{"compound": "ordered Si0.5Ge0.5", "space_group": "No. 146", "system": "Al_Ge center (next to 2 Ge and 2 Si), 1/16 substitution", "method": "optB88-vdW", "remark": "doubtful: it includes the strain energy of another functional's geometry", "substitution energy E_sub [eV]": -0.2}
{"compound": "ZrLa2CaO6", "space_group": "No. 148", "method": "PBEsol", "remark": "without LO-TO splitting", "top zone-centre optical mode [1/cm]": 663}
{"compound": "CoK2CsO2", "space_group": "No. 139", "system": "neutral Cs_i center, 30-atom simulation cell, with respect to the elemental phases", "method": "r2SCAN", "formation energy [eV]": 3.5}
{"compound": "CdCa2O3", "space_group": "No. 164", "system": "F_O center (next to 3 Ca and 3 Cd), 1/12 substitution", "method": "PBEsol", "reflectance (589 nm) [%]": 13.13, "index of refraction at 589 nm": 2.135, "optical extinction coefficient at a wavelength of 589 nm": 0.052, "index of refraction at 193 nm": 2.138, "optical extinction coefficient at a wavelength of 193 nm": 0.972}
{"compound": "SnNiMn(10-10) slab", "space_group": "No. 194", "system": "11.2 Å thick", "method": "HSE06", "calculated energy gap [eV]": 0.0}
{"compound": "half-Heusler PtYbSb(110) slab", "system": "11.5 Å thick", "method": "SOGGA", "remark": "doubtful: it includes the strain energy of another functional's geometry", "E_surf [J/m²]": 0.9}
{"compound": "Al2MoO6", "space_group": "P42/mnm", "system": "(100) surface, 9.0 Å film", "method": "optB86b-vdW", "remark": "doubtful: it includes the strain energy of another functional's geometry", "E_surf [J/m²]": 1.4}
{"compound": "IrPTe", "space_group": "Pbca", "system": "(001) surface, 18.3 Å film", "method": "rev-vdW-DF2", "calculated energy gap [eV]": 0.5}
{"compound": "ZnMo3", "space_group": "No. 223", "system": "neutral O_i center, 32-atom simulation cell", "method": "vdW-DF2", "DOS near EF (about ±0.4 eV) [states/eV per atom]": 0.688}
{"compound": "Ag5MgSr(100) slab", "space_group": "No. 119", "system": "7.2 Å thick", "method": "r2SCAN", "remark": "doubtful", "E_vac − EF [eV]": 3.9}
{"compound": "ZrS2", "space_group": "No. 12", "system": "neutral V_S center (site 2 of 3), 36-atom host supercell, S-rich regime", "method": "LDA", "remark": "doubtful: it includes the strain energy of another functional's geometry", "formation energy [eV]": 3.2}
{"compound": "HfBa6O8", "space_group": "No. 225", "system": "neutral V_O center (6-fold site), 30-atom simulation cell, with respect to the elemental phases", "method": "MACE-MPA-0 (machine-learned potential)", "formation energy [eV]": 5.7}
{"compound": "BeNaP(11-20) slab", "space_group": "No. 194", "system": "9.2 Å thick", "method": "PET-MAD-S 1.6 (machine-learned potential)", "E_surf [J/m²]": 1.1}
{"compound": "Tl9GdTe6", "space_group": "No. 87", "system": "Zn_Tl center (9-fold site), 1/18 substitution", "method": "r2SCAN", "remark": "doubtful", "substitution energy E_sub [eV]": 1.0}
{"compound": "Co5Te6", "space_group": "R-3", "system": "(10-11) surface, 16.2 Å film", "method": "SG4", "E_vac − EF [eV]": 4.5}
{"compound": "Al2Ti5CN2", "space_group": "No. 166", "system": "neutral N_C center, 40-atom simulation cell, with respect to the elemental phases", "method": "PBEsol", "formation energy [eV]": -2.3}
{"compound": "HfNi4Au", "space_group": "F-43m", "system": "neutral Ni vacancy, 24-atom cell", "method": "r2SCAN", "average nearest-neighbor outward relaxation at the defect site [Å]": -0.033, "maximum host-atom displacement [Å]": 0.039}
{"compound": "δ-WC", "system": "Ru_W center, 1/18 substitution", "method": "vdW-DF-cx", "DOS near EF (about ±0.4 eV) [states/eV per atom]": 0.136}
{"compound": "GaAgCs2Cl6", "space_group": "No. 225", "method": "HSE06", "calculated energy gap [eV]": 2.5}
{"compound": "Ga3InAsSb3(11-20) slab", "space_group": "No. 160", "system": "10.8 Å thick", "method": "r2SCAN", "ionisation energy [eV]": 4.8}
{"compound": "Ni2Si3", "space_group": "No. 194", "method": "HSE06", "DOS near EF (about ±0.4 eV) [states/eV per atom]": 0.227}
{"compound": "Ni5SrP2(100) slab", "space_group": "No. 71", "system": "9.1 Å thick", "method": "PBEsol", "E_vac − EF [eV]": 3.8}
{"compound": "SrAl", "space_group": "R-3m", "system": "(11-20) surface, 8.9 Å film", "method": "r2SCAN", "⟨dNN⟩ [Å]": 2.980, "geometric slab thickness excluding atomic radii [Å]": 6.891, "minimum atomic pair distance r_min [Å]": 2.552}
{"compound": "Cu2O3(110) slab", "space_group": "No. 43", "system": "7.5 Å thick", "method": "PBEsol", "E_surf [J/m²]": 0.9}